Relaxed structures from a DFT study of these cases:
- an O vacancy with 2 N in place of 2 O beside it near the interface of amorphous HfO2 on amorphous In2O3
- an O vacancy near the interface of amorphous HfO2 on amorphous In2O3

They can include metastable forms and reference structures, such as a clean host or a free molecule. Learned potentials proposed many of the starting structures, and made any amorphous part.

A periodic cell (Hf40In52N2O155, charge +4), relaxed in r2SCAN:
249
Lattice="11 0 0 0 11 0 0 0 26.2338" pbc="T T T"
Hf 5.52 5.635 0.241
O 9.591 7.143 0.198
Hf 7.786 8.191 0.189
O 5.847 9.576 0.236
In 1.806 5.542 0.389
O 7.787 0.667 0.543
O 10.923 4.545 0.476
In 9.84 0.187 0.6
O 1.088 0.859 0.66
O 3.761 6.479 0.676
O 2.57 3.611 1.106
O 2.635 9.512 1.059
In 4.373 8.4 1.233
In 5.903 0.43 1.384
In 0.572 2.804 1.39
O 6.42 7.321 1.488
In 0.024 8.252 1.495
O 3.898 1.268 1.582
O 8.9 9.311 1.555
O 9.793 1.791 2.041
In 8.106 3.253 2.084
O 5.615 4.826 2.075
In 2.206 0.068 2.412
O 6.305 2.255 2.448
In 4.293 3.25 2.445
O 1.05 6.557 2.372
O 8.319 5.205 2.871
O 0.479 9.813 2.877
O 0.024 3.769 3.312
O 4.498 7.661 3.324
O 6.39 10.518 3.329
In 6.498 6.324 3.357
In 10.266 5.689 3.505
In 8.268 9.505 3.458
In 2.686 6.686 3.693
O 1.47 1.595 3.822
O 9.871 7.766 3.906
O 3.327 4.703 3.995
O 3.336 10.321 4.037
In 10.286 1.709 4.147
O 4.353 2.368 4.335
O 8.33 2.525 4.277
In 6.409 1.406 4.405
O 7.14 8.081 4.505
In 1.612 3.634 4.65
In 5.036 9.237 4.739
In 0.46 8.986 4.76
O 9.288 10.852 4.76
O 6.292 5.413 5.336
O 2.196 7.969 5.26
In 3.309 0.888 5.384
O 1.032 5.517 5.44
O 9.331 5.459 5.559
In 4.646 4.019 5.674
O 5.31 0.178 5.846
In 7.917 3.969 5.757
In 8.764 7.425 5.798
O 0.385 2.709 6.127
O 6.332 2.748 6.149
O 0.783 10.77 6.17
O 10.245 8.745 6.535
N 1.556 0.575 6.672
O 4.846 8.382 6.651
In 9.016 10.529 6.802
In 2.3 6.653 6.895
O 3.762 2.506 7.033
In 10.655 4.708 7.072
O 4.028 5.428 7.112
In 5.8 6.563 7.239
O 9.075 3.132 7.316
O 7.562 7.868 7.39
In 5.673 1.428 7.611
O 7.261 10.924 7.848
In 0.023 1.866 8.091
O 1.546 4.929 8.068
In 5.816 9.398 8.282
N 10.156 0.02 8.479
O 7.101 5.149 8.503
O 9.984 6.125 8.523
O 1.533 7.619 8.539
In 2.959 3.556 8.608
In 0.145 9.104 8.699
O 4.457 0.075 8.829
In 8.184 6.974 9.214
O 5.72 7.501 9.213
In 8.47 3.349 9.302
O 6.358 2.407 9.405
O 10.6 3.614 9.369
O 1.7 2.014 9.469
In 0.733 5.949 9.739
O 9.405 8.692 9.778
In 2.645 0.221 9.893
In 8.598 10.743 10.01
In 5.938 4.535 10.15
O 3.965 4.135 10.234
O 6.553 9.968 10.341
O 1.327 9.805 10.436
In 5.619 0.837 10.708
O 9.132 1.74 10.659
In 0.306 2.809 11.159
O 7.804 4.231 11.172
O 7.752 7.209 11.272
O 3.41 7.293 11.305
In 5.54 7.846 11.254
O 1.487 4.694 11.399
O 0.311 7.069 11.445
O 3.722 0.885 11.498
O 5.632 5.765 11.825
In 9.534 8.182 11.894
In 3.528 5.316 12.035
In 1.866 8.478 11.989
O 8.842 10.194 12.097
O 6.672 1.108 12.425
In 8.19 2.558 12.415
O 1.016 1.625 12.769
O 10.14 3.669 12.764
In 7.591 5.723 12.826
In 3.082 2.103 13.049
In 0.136 5.489 13.012
O 4.357 3.659 13.15
O 5.733 8.728 13.132
O 0.114 8.977 13.305
In 7.071 10.267 13.348
O 9.394 6.716 13.465
O 3.065 9.02 13.598
In 10.185 10.811 13.603
O 9.229 1.608 14.007
O 7.182 3.583 14.097
O 1.471 4.054 14.206
O 3.909 6.07 14.177
Hf 0.114 2.641 14.584
O 6.585 6.094 14.606
O 3.625 0.981 14.667
O 8.767 9.397 14.689
Hf 5.318 4.358 14.833
O 0.741 6.489 14.76
Hf 4.496 8.089 14.767
In 2.213 10.423 14.85
O 0.458 0.535 15.132
O 6.874 0.407 15.164
Hf 10.427 8.012 15.203
Hf 2.374 5.53 15.548
Hf 7.928 2.275 15.611
O 9.671 3.675 15.616
O 6.214 8.502 15.792
O 1.173 8.843 15.751
O 3.534 3.872 15.919
O 3.854 9.749 16.113
Hf 4.911 0.64 16.234
O 5.887 2.659 16.222
O 9.187 6.563 16.282
O 3.334 7.198 16.348
Hf 7.113 6.87 16.473
Hf 8.057 10.122 16.539
O 9.118 0.879 16.572
O 0.897 2.453 16.563
O 5.662 5.387 16.737
O 10.025 9.397 16.913
Hf 9.392 4.76 17.292
Hf 0.085 0.788 17.407
O 1.717 5.074 17.396
Hf 2.277 8.553 17.412
O 8.032 3.265 17.459
O 6.245 10.749 17.503
O 3.661 1.207 17.65
Hf 2.559 3.136 17.664
O 7.8 8.394 17.782
O 1.537 10.447 17.864
Hf 6.232 4.016 18.017
O 0.657 7.505 18.133
O 7.644 5.635 18.249
O 4.386 3.48 18.555
O 10.601 4.469 18.8
Hf 9.919 8.633 18.814
O 8.479 10.401 18.815
O 1.482 1.694 18.941
O 10.07 1.582 19.026
Hf 6.565 9.685 19.146
O 3.143 9.035 19.252
Hf 2.921 0.168 19.379
Hf 1.221 5.837 19.37
O 5.833 7.844 19.41
O 3.18 6.223 19.609
O 2.124 3.902 19.664
O 9.096 7.168 19.887
O 4.956 10.748 19.892
Hf 0.232 2.945 20.129
O 6.127 4.493 20.086
Hf 7.156 6.408 20.215
O 10.532 9.904 20.229
Hf 8.947 0.623 20.425
Hf 4.089 3.731 20.528
Hf 4.047 7.644 20.536
O 7.221 1.823 20.589
O 0.566 7.412 20.662
O 3.676 1.742 20.784
O 7.187 10.269 21.05
O 0.294 4.924 21.203
O 1.956 10.767 21.212
O 9.605 2.495 21.338
O 8.423 5.145 21.303
Hf 5.624 0.812 21.496
O 5.499 6.628 21.575
Hf 0.886 9.1 21.697
Hf 9.92 6.53 21.802
Hf 7.472 3.49 21.85
O 1.113 2.481 22.004
O 3.238 4.762 22.05
O 7.821 7.625 21.956
O 2.845 8.021 22.094
O 5.385 2.875 22.156
O 9.362 0.13 22.368
O 10.056 8.536 22.598
O 4.297 10.941 22.714
Hf 2.524 1.088 22.793
Hf 8.062 9.572 22.853
Hf 1.338 4.452 23.011
Hf 10.291 1.784 23.275
O 6.504 4.749 23.278
O 0.656 6.453 23.271
Hf 6.587 6.788 23.388
O 6.835 0.31 23.514
O 8.286 2.779 23.503
Hf 4.495 4.367 23.649
O 6.2 8.812 23.664
O 0.892 0.557 23.816
O 3.019 2.827 23.848
O 9.179 6.286 23.827
O 1.228 8.97 23.793
O 10.809 3.665 24.03
Hf 2.686 7.311 24.029
O 4.663 6.39 24.176
Hf 5.117 10.357 24.509
O 2.502 5.234 24.553
Hf 10.496 7.868 24.596
O 8.619 8.992 24.748
O 3.21 0.426 24.861
O 3.58 8.904 24.923
O 9.495 1.201 25.035
Hf 7.51 1.765 25.096
In 9.402 4.761 25.265
O 7.016 6.549 25.424
Hf 1.827 10.099 25.435
O 5.536 1.208 25.54
O 4.899 3.927 25.622
O 1.267 7.385 25.732
In 3.56 2.212 25.885
O 10.911 9.555 26.034
O 7.937 3.569 26.201

A periodic cell (Hf40In52N2O155, charge +4), relaxed in r2SCAN:
249
Lattice="11 0 0 0 11 0 0 0 26.2338" pbc="T T T"
O 7.758 3.793 0.017
Hf 7.7 8.184 0.13
O 9.555 7.208 0.245
Hf 5.708 5.428 0.311
O 5.899 9.542 0.255
In 1.824 5.585 0.409
In 9.617 0.174 0.476
O 1.376 0.979 0.492
O 10.946 4.555 0.485
O 3.934 6.352 0.639
O 7.647 1.083 0.719
In 4.322 8.345 1.043
O 2.635 3.666 1.14
O 2.607 9.521 1.161
In 5.824 0.403 1.451
In 0.649 2.82 1.467
O 8.715 9.47 1.483
O 6.694 7.155 1.593
O 3.906 1.265 1.662
In 10.817 8.348 1.703
O 9.868 1.741 1.85
In 8.027 2.991 2.07
O 5.693 4.651 2.13
O 1.072 6.691 2.298
In 2.226 0.122 2.425
In 4.269 3.191 2.584
O 6.206 2.122 2.823
O 0.285 10.048 3.038
O 0.184 3.962 3.246
O 8.245 4.832 3.168
O 4.461 7.762 3.169
In 7.96 9.152 3.328
O 6.133 10.279 3.273
O 1.291 1.719 3.385
In 10.19 5.671 3.386
In 6.495 6.141 3.425
In 2.722 6.685 3.558
O 9.737 7.71 3.606
In 10.31 1.05 3.826
O 3.484 4.837 3.98
O 8.613 2.248 4.191
O 2.909 10.268 4.353
In 6.795 0.997 4.511
O 3.694 2.466 4.51
In 1.726 3.567 4.543
O 7.071 7.829 4.605
In 4.827 9.152 4.745
O 8.626 10.662 4.694
In 0.927 9.307 4.906
O 2.285 7.796 5.256
In 8.121 3.863 5.439
O 6.359 5.254 5.392
O 9.447 5.494 5.559
O 0.272 0.324 5.688
In 3.306 0.841 5.716
In 4.727 3.905 5.703
O 1.181 5.276 5.659
In 8.904 7.465 5.729
O 5.273 0.078 5.81
O 6.483 2.594 5.951
O 1.014 2.474 6.305
O 10.431 8.775 6.368
N 1.262 1.046 6.467
O 4.871 8.268 6.65
In 9.172 10.532 6.703
In 2.451 6.518 6.916
O 3.983 2.397 7.193
O 9.288 3.137 7.195
In 10.73 4.787 7.158
O 4.17 5.293 7.205
In 5.947 6.482 7.192
O 7.693 7.825 7.366
In 5.855 1.391 7.576
O 7.349 10.872 7.745
In 10.994 1.825 8.236
O 1.647 4.915 8.229
In 5.914 9.336 8.216
O 7.222 5.104 8.546
O 1.654 7.63 8.483
N 10.201 10.935 8.464
In 3.047 3.512 8.648
O 10.108 6.183 8.604
In 0.22 9.06 8.689
O 4.544 0.005 8.769
In 8.509 3.369 9.231
In 8.255 6.969 9.233
O 5.838 7.444 9.186
O 6.46 2.391 9.361
O 10.626 3.603 9.385
O 1.755 1.969 9.487
In 2.735 0.167 9.835
In 0.889 6.044 9.799
O 9.493 8.664 9.809
In 8.663 10.695 9.996
In 5.988 4.53 10.159
O 4.041 4.028 10.319
O 6.63 9.93 10.277
O 1.39 9.791 10.417
In 5.707 0.8 10.636
O 9.148 1.715 10.581
In 0.405 2.868 11.179
O 7.847 4.221 11.169
In 5.593 7.836 11.229
O 7.795 7.201 11.29
O 3.44 7.299 11.289
O 3.817 0.801 11.449
O 1.549 4.728 11.44
O 0.37 7.099 11.502
O 5.67 5.769 11.829
In 9.563 8.186 11.926
In 1.908 8.51 12.01
In 3.578 5.326 12.056
O 8.844 10.194 12.109
O 6.688 1.111 12.391
In 8.233 2.54 12.366
O 10.178 3.678 12.746
O 1.122 1.693 12.779
In 7.628 5.697 12.839
In 3.206 2.049 12.965
In 0.161 5.513 13.048
O 5.733 8.735 13.112
O 4.364 3.675 13.189
O 0.123 9.006 13.327
In 7.06 10.278 13.349
O 9.417 6.716 13.488
O 3.077 9.068 13.612
In 10.152 10.805 13.652
O 9.246 1.63 13.988
O 7.192 3.59 14.07
O 3.934 6.104 14.19
O 1.444 4.134 14.255
O 3.661 0.994 14.648
Hf 0.143 2.666 14.573
O 6.627 6.089 14.625
O 8.76 9.405 14.708
Hf 5.33 4.38 14.849
O 0.765 6.556 14.782
Hf 4.495 8.126 14.774
In 2.216 10.473 14.858
O 0.46 0.57 15.129
O 6.874 0.432 15.155
Hf 10.437 8.038 15.231
Hf 7.93 2.306 15.587
O 9.674 3.693 15.6
Hf 2.383 5.569 15.564
O 6.214 8.527 15.784
O 1.17 8.905 15.765
O 3.532 3.909 15.941
O 3.849 9.789 16.126
Hf 4.905 0.675 16.243
O 5.885 2.692 16.215
O 9.19 6.593 16.297
O 3.334 7.245 16.354
Hf 7.113 6.898 16.48
O 9.113 0.911 16.564
O 0.889 2.481 16.566
Hf 8.049 10.152 16.55
O 5.654 5.421 16.753
O 10.021 9.449 16.937
Hf 9.393 4.779 17.273
Hf 0.065 0.824 17.417
O 8.022 3.298 17.439
O 1.69 5.113 17.398
Hf 2.266 8.592 17.418
O 6.239 10.783 17.5
O 3.636 1.246 17.643
Hf 2.54 3.179 17.668
O 7.798 8.426 17.787
O 1.512 10.485 17.882
Hf 6.223 4.041 18.023
O 0.636 7.545 18.13
O 7.641 5.66 18.254
O 4.372 3.511 18.564
O 10.575 4.502 18.804
Hf 9.911 8.673 18.837
O 8.454 10.442 18.827
O 1.456 1.738 18.948
O 10.044 1.618 19.041
O 3.135 9.098 19.241
Hf 6.542 9.729 19.155
Hf 2.895 0.218 19.38
Hf 1.18 5.878 19.375
O 5.807 7.893 19.385
O 3.129 6.294 19.591
O 2.096 3.946 19.665
O 9.063 7.221 19.911
O 4.939 10.809 19.875
Hf 0.202 2.983 20.139
O 6.119 4.518 20.094
Hf 7.141 6.452 20.192
O 10.492 9.95 20.258
Hf 8.909 0.661 20.434
Hf 4.058 3.752 20.535
Hf 4.003 7.707 20.514
O 7.183 1.864 20.591
O 0.514 7.465 20.658
O 3.635 1.774 20.793
O 7.152 10.303 21.075
O 0.252 4.962 21.213
O 1.91 10.806 21.212
O 8.386 5.202 21.326
O 9.553 2.543 21.356
Hf 5.585 0.851 21.5
O 5.463 6.673 21.501
Hf 0.85 9.142 21.722
Hf 7.415 3.55 21.836
Hf 9.891 6.576 21.835
O 1.061 2.516 22.007
O 3.173 4.762 22.037
O 7.789 7.66 21.99
O 2.801 8.105 22.077
O 5.338 2.903 22.169
O 9.308 0.174 22.378
O 10.03 8.57 22.634
O 4.265 10.928 22.682
Hf 2.455 1.099 22.805
Hf 8.055 9.595 22.877
Hf 1.296 4.473 23.02
O 0.673 6.513 23.246
Hf 10.212 1.838 23.28
O 6.42 4.806 23.259
Hf 6.441 6.837 23.33
O 6.769 0.402 23.54
O 8.199 2.891 23.533
Hf 4.414 4.394 23.665
O 6.206 8.87 23.696
O 0.795 0.633 23.826
O 1.203 9.06 23.833
O 2.946 2.84 23.867
O 9.237 6.333 23.898
O 10.755 3.694 24.042
O 4.527 6.457 23.98
Hf 2.631 7.343 24.012
Hf 5.064 10.4 24.488
O 2.469 5.25 24.56
Hf 10.498 7.902 24.652
O 3.171 0.401 24.779
O 8.666 9.111 24.791
O 9.27 1.226 24.998
O 3.582 8.893 25.04
Hf 7.33 1.896 25.068
In 9.404 4.793 25.323
O 6.883 6.612 25.363
Hf 1.798 10.138 25.528
O 5.431 1.165 25.592
O 4.918 3.861 25.579
O 1.287 7.414 25.704
In 3.381 2.173 25.931
O 10.91 9.61 26.197

A periodic cell (Hf40In52N2O155, charge +3, net moment 1 μB), relaxed in r2SCAN:
249
Lattice="11 0 0 0 11 0 0 0 26.2338" pbc="T T T"
O 9.576 7.135 0.22
Hf 7.757 8.181 0.201
O 5.836 9.546 0.227
Hf 5.524 5.597 0.274
In 1.807 5.539 0.414
O 7.779 0.644 0.546
O 10.962 4.495 0.481
In 9.847 0.205 0.627
O 1.096 0.847 0.623
O 3.776 6.463 0.645
O 2.609 3.615 1.117
O 2.638 9.508 1.078
In 4.362 8.373 1.272
In 5.892 0.407 1.394
In 0.623 2.785 1.504
O 6.392 7.308 1.515
O 3.905 1.256 1.575
In 10.966 8.284 1.557
O 8.858 9.299 1.573
O 9.791 1.79 2.067
In 8.109 3.265 2.132
O 5.633 4.758 2.084
In 2.199 0.085 2.413
O 1.038 6.603 2.369
O 6.34 2.183 2.535
In 4.306 3.181 2.509
O 8.289 5.262 2.84
O 0.418 9.896 2.884
O 10.979 3.878 3.317
O 6.23 10.402 3.29
In 6.45 6.287 3.383
O 4.428 7.603 3.353
O 1.411 1.774 3.544
In 10.216 5.759 3.493
In 8.143 9.444 3.454
In 2.591 6.654 3.806
O 9.893 7.847 3.924
O 3.388 4.678 3.989
O 3.232 10.328 4.08
In 10.292 1.705 4.187
O 8.395 2.635 4.266
O 4.316 2.27 4.39
In 6.547 1.259 4.455
O 7.103 8.003 4.54
In 1.613 3.695 4.593
O 8.706 0.018 4.757
In 0.534 9.114 4.799
In 4.912 9.186 4.758
O 2.249 8.09 5.322
O 6.287 5.344 5.357
O 1.177 5.652 5.365
In 3.293 0.823 5.519
O 9.355 5.505 5.579
O 0.396 0.157 5.668
In 4.664 3.924 5.678
In 7.938 3.974 5.791
In 8.794 7.48 5.81
O 5.309 0.081 5.896
O 6.382 2.657 6.131
O 0.372 2.939 6.092
N 1.381 0.571 6.513
O 10.243 8.841 6.52
O 4.788 8.28 6.677
In 9.055 10.65 6.768
In 2.409 6.731 6.931
O 3.806 2.442 7.099
In 10.681 4.749 7.072
O 4.053 5.349 7.136
In 5.83 6.496 7.239
O 9.078 3.088 7.311
O 7.551 7.844 7.393
In 5.715 1.389 7.636
O 7.292 10.891 7.919
In 0.133 1.858 7.965
O 1.578 4.996 8.054
In 5.834 9.347 8.26
N 10.172 0.069 8.48
O 7.14 5.118 8.499
O 10.009 6.146 8.523
In 2.989 3.61 8.587
O 1.552 7.668 8.55
In 0.166 9.165 8.665
O 4.491 0.023 8.839
In 8.203 6.971 9.209
O 5.738 7.454 9.213
In 8.517 3.303 9.294
O 10.641 3.602 9.321
O 1.746 2.026 9.423
O 6.387 2.379 9.432
In 0.76 5.982 9.731
O 9.435 8.698 9.762
In 2.665 0.228 9.857
In 8.602 10.734 9.984
O 3.996 4.147 10.232
In 5.976 4.515 10.153
O 1.334 9.836 10.44
O 6.549 9.905 10.374
In 5.632 0.788 10.71
O 9.164 1.728 10.679
In 0.315 2.8 11.118
O 7.841 4.225 11.166
In 5.574 7.853 11.247
O 7.786 7.203 11.266
O 3.437 7.303 11.307
O 1.506 4.697 11.384
O 0.342 7.078 11.45
O 3.73 0.875 11.486
O 5.663 5.763 11.825
In 9.562 8.188 11.877
In 3.554 5.322 12.022
In 1.889 8.499 11.971
O 8.853 10.191 12.085
O 6.682 1.093 12.424
In 8.2 2.549 12.409
O 1.027 1.635 12.752
O 10.163 3.667 12.753
In 7.62 5.72 12.819
In 3.096 2.098 13.029
In 0.161 5.487 13
O 4.362 3.662 13.149
O 5.748 8.713 13.143
O 0.129 8.985 13.301
In 7.087 10.254 13.346
O 9.42 6.721 13.458
O 3.074 9.031 13.594
In 10.197 10.815 13.584
O 9.239 1.606 14.004
O 7.184 3.561 14.089
O 1.482 4.061 14.207
O 3.934 6.074 14.183
Hf 0.124 2.644 14.57
O 6.63 6.066 14.613
O 3.632 0.986 14.662
O 8.776 9.399 14.687
Hf 5.33 4.355 14.829
O 0.757 6.494 14.754
Hf 4.496 8.097 14.766
In 2.218 10.429 14.847
O 0.465 0.54 15.121
O 6.882 0.402 15.164
Hf 10.437 8.011 15.196
Hf 2.385 5.531 15.547
Hf 7.934 2.27 15.606
O 9.677 3.672 15.611
O 1.179 8.849 15.75
O 6.213 8.489 15.794
O 3.543 3.873 15.92
O 3.858 9.754 16.108
Hf 4.915 0.641 16.233
O 5.892 2.657 16.22
O 9.2 6.563 16.282
O 3.333 7.204 16.348
Hf 7.121 6.865 16.475
Hf 8.066 10.121 16.541
O 9.125 0.879 16.573
O 0.903 2.453 16.558
O 5.663 5.387 16.736
O 10.031 9.396 16.916
Hf 9.398 4.758 17.287
Hf 0.089 0.792 17.406
O 1.718 5.075 17.391
Hf 2.274 8.552 17.417
O 8.035 3.264 17.453
O 6.247 10.746 17.501
O 3.665 1.204 17.65
Hf 2.561 3.139 17.663
O 7.808 8.393 17.777
O 1.536 10.447 17.868
Hf 6.236 4.016 18.016
O 0.656 7.505 18.134
O 7.649 5.633 18.249
O 4.39 3.477 18.554
O 10.602 4.464 18.795
Hf 9.92 8.632 18.821
O 8.48 10.402 18.814
O 1.487 1.697 18.938
O 10.076 1.576 19.029
Hf 6.566 9.682 19.146
O 3.153 9.043 19.243
Hf 2.925 0.168 19.385
Hf 1.216 5.838 19.376
O 5.836 7.842 19.404
O 3.166 6.25 19.597
O 2.128 3.905 19.658
O 9.083 7.177 19.896
O 4.962 10.741 19.903
Hf 0.235 2.942 20.134
O 6.13 4.485 20.086
Hf 7.153 6.403 20.225
O 10.522 9.904 20.24
Hf 8.952 0.614 20.432
Hf 4.094 3.71 20.53
Hf 4.044 7.653 20.538
O 7.222 1.812 20.595
O 0.549 7.415 20.662
O 3.674 1.731 20.785
O 7.195 10.253 21.051
O 0.294 4.92 21.197
O 1.949 10.76 21.21
O 9.605 2.487 21.341
O 8.43 5.134 21.298
Hf 5.634 0.796 21.518
O 5.494 6.633 21.563
Hf 0.879 9.096 21.715
Hf 9.915 6.525 21.82
Hf 7.473 3.483 21.855
O 1.114 2.477 21.999
O 3.235 4.749 22.034
O 7.819 7.604 21.975
O 2.829 8.029 22.089
O 5.385 2.863 22.157
O 9.353 0.123 22.376
O 10.046 8.527 22.613
O 4.285 10.933 22.717
Hf 2.518 1.081 22.8
Hf 8.056 9.563 22.865
Hf 1.338 4.446 23.014
Hf 10.282 1.779 23.287
O 6.495 4.754 23.259
O 0.66 6.452 23.258
Hf 6.561 6.789 23.399
O 6.821 0.306 23.507
O 8.271 2.767 23.509
Hf 4.486 4.369 23.645
O 6.184 8.814 23.651
O 0.881 0.555 23.812
O 3.012 2.824 23.843
O 1.21 8.975 23.807
O 9.197 6.267 23.854
O 10.799 3.663 24.018
Hf 2.67 7.309 24.038
O 4.636 6.396 24.129
O 2.5 5.225 24.549
Hf 5.1 10.349 24.522
Hf 10.489 7.858 24.62
O 8.6 8.972 24.759
O 3.2 0.428 24.865
O 3.563 8.908 24.923
O 9.483 1.19 25.04
Hf 7.502 1.765 25.118
In 9.429 4.749 25.308
O 6.986 6.542 25.433
O 5.531 1.196 25.548
Hf 1.814 10.104 25.463
O 4.914 3.915 25.6
O 1.264 7.365 25.719
In 3.547 2.219 25.894
O 10.894 9.543 26.061
O 7.94 3.559 26.228

A periodic cell (Hf40In52N2O155, charge +4, net moment 2 μB), relaxed in r2SCAN:
249
Lattice="11 0 0 0 11 0 0 0 26.2338" pbc="T T T"
Hf 5.527 5.64 0.24
O 9.597 7.151 0.2
Hf 7.793 8.199 0.189
O 5.853 9.576 0.244
In 1.816 5.555 0.393
O 10.923 4.563 0.48
In 9.855 0.191 0.612
O 7.803 0.67 0.554
O 1.101 0.871 0.693
O 3.775 6.488 0.669
O 2.575 3.618 1.103
O 2.659 9.523 1.065
In 4.386 8.399 1.261
In 5.913 0.433 1.389
In 0.568 2.821 1.372
O 6.437 7.324 1.5
In 0.016 8.259 1.525
O 3.909 1.278 1.586
O 8.917 9.311 1.563
O 9.822 1.778 2.078
In 8.136 3.236 2.094
O 5.627 4.831 2.074
In 2.226 0.073 2.429
O 6.328 2.259 2.445
In 4.304 3.258 2.439
O 1.054 6.557 2.369
O 8.347 5.181 2.896
O 0.512 9.816 2.909
O 0.071 3.739 3.323
O 4.494 7.649 3.339
O 6.411 10.518 3.33
In 6.515 6.317 3.358
In 10.301 5.676 3.524
In 8.281 9.506 3.464
In 2.665 6.691 3.723
O 9.881 7.765 3.917
O 1.553 1.558 3.981
O 3.333 4.703 3.994
O 3.385 10.34 4.029
In 10.33 1.704 4.198
O 4.393 2.366 4.317
O 8.348 2.49 4.309
In 6.412 1.405 4.403
O 7.143 8.082 4.506
In 1.632 3.637 4.699
In 5.046 9.229 4.747
In 0.431 9.026 4.811
O 9.361 10.814 4.768
O 6.304 5.413 5.337
O 2.183 7.999 5.269
In 3.313 0.898 5.381
O 1.038 5.55 5.401
In 4.652 4.022 5.648
O 9.327 5.455 5.56
O 5.335 0.175 5.849
In 7.92 3.958 5.756
In 8.756 7.419 5.801
O 0.346 2.765 6.156
O 6.319 2.761 6.166
O 0.96 10.775 6.211
O 4.833 8.357 6.65
O 10.222 8.738 6.566
In 9.004 10.518 6.802
O 3.684 2.475 6.95
In 2.316 6.687 6.903
N 1.991 10.864 6.913
In 10.649 4.739 7.063
O 4.02 5.403 7.108
In 5.794 6.546 7.245
O 9.046 3.133 7.346
O 7.544 7.868 7.388
In 5.685 1.419 7.604
O 7.272 10.914 7.863
O 1.532 4.949 8.044
In 10.915 1.918 8.062
In 5.812 9.384 8.275
N 10.17 0.034 8.454
O 7.091 5.154 8.518
O 9.97 6.147 8.508
In 2.934 3.553 8.555
O 1.532 7.613 8.555
In 0.159 9.115 8.695
O 4.495 0.077 8.81
In 8.175 6.989 9.213
O 5.702 7.492 9.21
In 8.441 3.383 9.321
O 1.655 2.005 9.352
O 6.332 2.411 9.401
O 10.575 3.659 9.395
In 2.622 0.213 9.747
In 0.715 5.942 9.736
O 9.403 8.71 9.769
In 8.591 10.749 9.997
In 5.902 4.531 10.149
O 3.925 4.143 10.193
O 6.545 9.953 10.341
O 1.326 9.824 10.419
O 9.113 1.747 10.644
In 5.593 0.819 10.692
In 0.292 2.81 11.151
O 7.766 4.229 11.186
In 5.524 7.849 11.249
O 7.743 7.214 11.266
O 3.397 7.295 11.302
O 3.664 0.893 11.399
O 1.472 4.693 11.397
O 0.301 7.074 11.439
O 5.609 5.766 11.818
In 9.526 8.191 11.887
In 3.505 5.315 12.025
In 1.858 8.496 11.968
O 8.832 10.205 12.09
O 6.638 1.107 12.413
In 8.169 2.551 12.413
O 1.008 1.639 12.758
O 10.123 3.672 12.757
In 7.576 5.728 12.82
In 3.091 2.068 12.997
In 0.119 5.495 13.009
O 4.332 3.654 13.135
O 5.723 8.727 13.128
O 0.105 8.985 13.296
In 7.059 10.269 13.339
O 9.381 6.723 13.459
O 3.054 9.02 13.59
In 10.172 10.814 13.601
O 9.215 1.609 14.001
O 7.161 3.575 14.094
O 1.444 4.075 14.21
O 3.898 6.067 14.173
O 3.632 0.972 14.636
Hf 0.105 2.649 14.575
O 6.573 6.091 14.599
O 8.756 9.401 14.682
Hf 5.298 4.355 14.823
O 0.731 6.502 14.755
Hf 4.483 8.088 14.76
In 2.205 10.427 14.839
O 0.453 0.544 15.122
O 6.865 0.408 15.157
Hf 10.417 8.017 15.197
Hf 2.359 5.535 15.543
Hf 7.917 2.278 15.609
O 9.657 3.676 15.613
O 1.162 8.854 15.748
O 6.2 8.5 15.786
O 3.52 3.873 15.914
O 3.841 9.753 16.108
Hf 4.902 0.64 16.225
O 5.875 2.658 16.221
O 9.177 6.565 16.277
O 3.321 7.203 16.342
Hf 7.103 6.871 16.466
Hf 8.048 10.124 16.534
O 9.111 0.88 16.568
O 0.886 2.459 16.56
O 5.652 5.387 16.729
O 10.013 9.395 16.907
Hf 9.384 4.763 17.29
Hf 0.076 0.796 17.403
O 1.709 5.079 17.395
Hf 2.269 8.562 17.407
O 8.023 3.267 17.458
O 6.236 10.751 17.498
O 3.649 1.208 17.639
Hf 2.551 3.14 17.661
O 7.789 8.397 17.777
O 1.523 10.451 17.868
Hf 6.222 4.018 18.011
O 0.651 7.511 18.133
O 7.635 5.639 18.244
O 4.378 3.48 18.553
O 10.594 4.472 18.799
Hf 9.914 8.638 18.811
O 8.475 10.405 18.815
O 1.478 1.7 18.939
O 10.066 1.586 19.026
Hf 6.561 9.691 19.143
O 3.14 9.04 19.247
Hf 2.915 0.173 19.376
Hf 1.216 5.841 19.368
O 5.831 7.85 19.412
O 3.176 6.225 19.609
O 2.118 3.907 19.663
O 9.094 7.169 19.883
O 4.952 10.756 19.889
Hf 0.228 2.95 20.13
O 6.121 4.497 20.081
Hf 7.153 6.41 20.211
O 10.526 9.905 20.23
Hf 8.947 0.624 20.427
Hf 4.085 3.736 20.525
Hf 4.044 7.647 20.531
O 7.222 1.826 20.593
O 0.563 7.415 20.664
O 3.675 1.746 20.784
O 7.184 10.273 21.052
O 0.289 4.927 21.204
O 1.956 10.771 21.213
O 9.605 2.498 21.341
O 8.418 5.149 21.304
Hf 5.62 0.818 21.491
O 5.498 6.631 21.574
Hf 0.885 9.103 21.697
Hf 9.918 6.537 21.803
Hf 7.473 3.492 21.854
O 1.113 2.485 22.006
O 7.823 7.629 21.955
O 3.237 4.765 22.051
O 2.844 8.027 22.091
O 5.385 2.882 22.154
O 9.365 0.134 22.371
O 10.057 8.538 22.602
O 4.303 10.949 22.72
Hf 2.525 1.09 22.797
Hf 8.065 9.575 22.856
Hf 1.338 4.457 23.012
Hf 10.297 1.787 23.279
O 6.508 4.751 23.283
O 0.658 6.457 23.273
Hf 6.588 6.79 23.385
O 6.845 0.31 23.525
O 8.29 2.781 23.508
Hf 4.497 4.369 23.649
O 6.209 8.814 23.672
O 0.897 0.563 23.824
O 9.182 6.292 23.83
O 1.23 8.976 23.794
O 3.025 2.827 23.85
O 10.812 3.669 24.036
Hf 2.691 7.312 24.026
O 4.665 6.392 24.17
Hf 5.125 10.361 24.514
O 2.505 5.236 24.553
Hf 10.504 7.874 24.602
O 8.633 9.006 24.754
O 3.215 0.428 24.871
O 3.587 8.907 24.915
O 9.51 1.21 25.047
Hf 7.521 1.764 25.102
In 9.403 4.767 25.264
O 7.019 6.561 25.425
Hf 1.844 10.088 25.443
O 5.546 1.21 25.549
O 4.906 3.932 25.623
O 1.281 7.394 25.728
In 3.568 2.216 25.887
O 10.93 9.559 26.055
O 7.954 3.567 26.211
